Simulation summary

crystal	space group	theory	remark	result
CdMg₆S₇	R3m	DFT-r2SCAN	-	harmonic average of the effective mass of holes over crystal directions 0.678 m_e
ordered NaBa₀.₅Sr₀.₅Sb	P-4m2	DFT-PBEsol	-	harmonic average of the effective mass of holes over crystal directions 0.988 m_e; shear modulus (VRH average) 11.29 GPa; E_Hill 29.42 GPa; single-crystal elastic constant C11 40.28 GPa; single-crystal elastic constant C12 19.33 GPa
CdPb2SeTe2	I-4m2	LAK	doubtful	harmonic average of the effective mass of holes over crystal directions 1.225 m_e
Ag2GeO3	Cc	TASK	doubtful	harmonic average of the effective mass of holes over crystal directions 3.303 m_e
CaAg2S2	P-3m1	DFT-r2SCAN	-	harmonic average of the effective mass of holes over crystal directions 0.485 m_e
Pb₂AlNbO₆	Fm-3m	DFT-PBEsol	-	harmonic average of the effective mass of holes over crystal directions 0.422 m_e; shear modulus (VRH average) 95.00 GPa; E_Hill 243.3 GPa; single-crystal elastic constant C11 290.1 GPa; single-crystal elastic constant C12 132.2 GPa
CuHg₂GaSe₃S	Cm	HISS+SOC	-	harmonic average of the effective mass of holes over crystal directions 0.214 m_e
RbCdSbBr2Cl4	C2	optB88-vdW	doubtful	harmonic average of the effective mass of holes over crystal directions 4.099 m_e
ordered AlTe₀.₅S₀.₅	C2/m	HSE06+D3(BJ)	-	harmonic average of the effective mass of holes over crystal directions 0.463 m_e; highest phonon frequency at q = 0 for the cell used in the calculation 480.0 cm^-1; enthalpy of mixing ΔH_mix from the P-3m1 end members AlTe and AlS 38.20 meV/atom
Be4Br6ICl	P1	PBEsol+D3	doubtful	harmonic average of the effective mass of holes over crystal directions 4.619 m_e
BaInBi	P3m1	AK13	-	harmonic average of the effective mass of holes over crystal directions 0.257 m_e
ordered Mg₀.₂Cd₀.₈Se₀.₆Te₀.₄	R3m	DFT-r2SCAN	-	harmonic average of the effective mass of holes over crystal directions 0.306 m_e